Computed values

Calculations on a sheet of PbSnI4 (P2/m, No. 10) (2 layers thick) with HSE06@PBE yield an ionization energy of 6.31 eV.
Calculations on the beta-Y2Si2O7(110) surface (film 5.4 angstroms in thickness) with DFT (PBEsol) yield an ionization energy of 6.17 eV.
Calculations on the InAl2N2P(11-20) surface (P3m1, No. 156) (film 3.5 angstroms in thickness) with r2SCAN meta-GGA yield an ionization energy of 5.91 eV.
With optB88-vdW, we obtain for the GaAl2P3(010) surface (Cc, No. 9) (film 17.5 angstroms in thickness) an ionization energy of 5.57 eV.
Calculations on the (11-20) surface of SrSnSe2 (R-3m) (8.8 Å film) with HSE06@PBE yield an ionization energy of 4.46 eV.
Calculations on the SnGeO4(110) surface (I4_1md, No. 109) (film 9.2 angstroms in thickness) with HSE06@PBE yield an ionization energy of 9.44 eV.
With DFT (PBE), we obtain for the TaVO5(010) surface (P2_1/m, No. 11) (film 5.6 angstroms in thickness) (remark: doubtful: the cells may differ in a second way, such as a distortion that only some of them made, so their differences needn't come from the stated change) an ionization energy of 6.92 eV.
With DFT (PBEsol), we obtain for the Y2Si3N4O3(100) surface (P-42_1m, No. 113) (film 7.6 angstroms in thickness) an ionization energy of 4.47 eV.